Computed values

Task: estimate the PBE+D4 result for ZnSiO3 in Cm ((001) biaxial strain, ε = +1%) (remark: doubtful).
Answer: harmonic average of the effective mass of holes over crystal directions 1.460 m₀

Q: What does r2SCAN give for YScInN3 in C2/m?
A: The harmonic average of the effective mass of holes over crystal directions is 0.600 m₀.

Task: estimate the r2SCAN result for Cd3MnS4 in Pmm2.
Answer: harmonic average of the effective mass of holes over crystal directions 0.530 m₀ and highest spin moment of any atom 4.204 μ_B

Task: estimate the PBEsol result for ordered Hf1.5Zr1.5N2O3 in Cm (shear strain of +0.75% between the [001] and [100] directions) (remark: doubtful).
Answer: harmonic average of the effective mass of holes over crystal directions 1.349 m₀